When ZnCd2Mg2S5 [Imm2, orthorhombic] is calculated with r²SCAN, the cell volume per atom is 23.0 A^3/atom.